DFT results

Calculations on an In atom (with a share of the trapped electrons; neighbours O at 2.10, 2.18 and 2.20 Å; nearest metal Zn at 2.66 Å; 2.08 Å from the defect) at an O vacancy (charge 0; the missing O was bonded to 2 Ga and 1 Zn; nearest metals In at 2.1 Å, Zn at 2.1 Å, Ga at 2.2 Å, Ga at 2.9 Å and In at 3.2 Å) in amorphous form of InGaZnO4 with r2SCAN (remark: such values missed their lab check, which had only other elements; a learned potential made the glass) yield a ¹¹⁵In C_Q of -277 MHz and an electric field gradient asymmetry parameter of 0.54.